Compound & Symmetry & measured & Method & Computed bandgap [eV] \\
\hline
chalcopyrite ZnSiP2 & I-42d & band gap = 2.13 eV (chalcopyrite, 300 K, pseudodirect, undoped) & hybrid DFT (HSE06) & 2.0 \\